Computed values

Q: What does r²SCAN on r²SCAN+rVV10 geometries give for reacted O3 (turned into CH3O3 (with CH3 from the slab, on Si)) on α-cristobalite SiO2(101) surface with 4.9 Si-CH3 groups per nm² (adsorbate coverage of 0.61 per nm²) (remark: other products may be lower)?
A: The vacuum-level shift upon adsorption (vs. the adsorbate-free surface) is -0.09 eV.